First-principles data

compound  system  method  remark  trap energy above the monoclinic HfO$_2$ valence band, +4/+2 transition [eV]
oxygen vacancy with 2 incorporated hydrogen atoms near the interface of monoclinic HfO$_2$(001) on amorphous SiO$_2$  distance to interface 1 = 0.7 Å, in m-HfO$_2$  r2SCAN  one site in one model; the passivant doesn't stay bonded at the defect; a nearby site is lower; a lower state of another sort isn't counted; its depth differs with its charge; the same calculation in HSE06 missed its lab check  1.53